[DFT-HSE06] BaSrLaAlS5 [Ima2]: energy of formation = -2.11 eV per atom
[r2SCAN+rVV10] Cs2SiSb2 [Pccn]: energy of formation = -0.46 eV per atom
[DFT-r2SCAN] Ag3Si3AsH3I3 [P-1]: energy of formation = -0.13 eV per atom
[DFT-r2SCAN] Y3AlO6 [P2_1/c]: energy of formation = -3.65 eV per atom
[revTPSS] ScTi6TaN8 [Fm-3m]: energy of formation = -1.77 eV per atom
[HSEsol] La3BiO6 [R-3]: energy of formation = -2.96 eV per atom
[DFT-r2SCAN] Mg2Ni3Ge [R-3m]: energy of formation = -0.35 eV per atom
[DFT-r2SCAN] Ni2GaSb2 [P-3m1]: energy of formation = -0.20 eV per atom
[DFT-r2SCAN] LaCo2Ge2 [I4/mmm]: energy of formation = -0.54 eV per atom
[DFT-r2SCAN] Na2ZnGeO4 [I-4]: energy of formation = -1.88 eV per atom
[DFT-r2SCAN] Fe2Rh3Al [P-3m1]: energy of formation = -0.55 eV per atom
[r2SCAN+rVV10] B7O2N5F2 [P2_1]: energy of formation = -1.90 eV per atom
[HSEsol] Ag16In16PSe15S15At [P1]: energy of formation = -0.51 eV per atom
[DFT-HSE06] SrTh(BO3)2 [Pmn2_1]: energy of formation = -3.15 eV per atom
[r2SCAN+rVV10] Ag2GeS3 [Cmc2_1]: energy of formation = -0.28 eV per atom [measured: formation enthalpy = -198 kJ/mol (298 K, EMF)]
[DFT-r2SCAN] Ca3Si8H [R-3m]: energy of formation = -0.34 eV per atom
[r2SCAN+rVV10] CsTbMgTe3 [Cmcm]: energy of formation = -1.47 eV per atom
[r2SCAN+U] Ti6CCl14 [Cmce]: energy of formation = -1.72 eV per atom
[DFT-r2SCAN] ErPdSn [Pnma]: energy of formation = -0.97 eV per atom
[DFT-r2SCAN] Mo6Cu3Zn2Al13 [Pmmm]: energy of formation = -0.25 eV per atom
[DFT-r2SCAN] Ru2TiAl [I4/mmm]: energy of formation = -0.83 eV per atom
[DFT-r2SCAN] MgAu2HfO4 [Pbcn]: energy of formation = -2.15 eV per atom
[r2SCAN+rVV10] GeNbVTe4 [P2_1]: energy of formation = -0.44 eV per atom
[DFT-r2SCAN] Tl4Al6SiO13 [I-4c2]: energy of formation = -2.59 eV per atom